First-principles data

formula; space group; system; method; remark; result
La2Zr2Se7; Fd-3m; -; mBJ; -; computed smallest direct gap 1.347 eV
Zr5Cu3; P4/mmm; (001) plane strained biaxially by +1.5%, remaining dimensions unchanged; LAK; -; density of states within about 0.2 eV of the Fermi level 0.857 states/eV per atom
Li2PbF6; P321; -; DFT-LDA; -; electron effective mass 0.88 electron masses
LaNiO6Br; P312; spin spiral, turn angle 120°; DFT-LDA; doubtful: this method may have relaxed the cell to another structure than the given one; "largest spin moment on one atom 0.000 μB; energy relative to the parallel start 0.000 meV per Ni atom"
Ti4W5; I4/mmm; -; EAM (force field); -; "elastic constant C44 114.7 GPa; Poisson's ratio (Hill average) 0.302; longitudinal speed of sound in a polycrystal 4.968 km/s; transverse speed of sound in a polycrystal 2.644 km/s; elastic Debye temperature 344.7 K"
InBiSb2S3Te3; Cm; Cm order with 67% unlike pairs; vdW-DF3-opt1; doubtful: it includes the strain energy of another functional's geometry; formation energy -0.28 eV per atom
Pt4Ni3; R3; ferromagnetic; DFT (PBEsol); -; formation energy -0.05 eV per atom
SrFeRuO6; P312; -; HSE06 hybrid DFT; doubtful; largest spin moment on one atom 2.772 μB
Pb2ZnS3; Immm; -; PET-OMat-S (machine-learned potential); without LO-TO splitting; highest zone-center phonon 232 cm⁻¹
RbCaCO3F; P-6m2; -; DFT (PBEsol); -; electron effective mass 0.56 electron masses
Ga3TiSn2N2; P3m1; -; rev-vdW-DF2; doubtful: it includes the strain energy of another functional's geometry; formation energy -0.25 eV per atom
IrAgZnGa; F-43m; -; DFT (PBEsol); -; formation energy -0.14 eV per atom